Computed values

[r²SCAN] SrHf5 intermetallic (space group No. 10): minimum distance between any two atoms = 2.960 Å
[PBEsol] Ge2NPO (space group Cc): minimum distance between any two atoms = 1.790 Å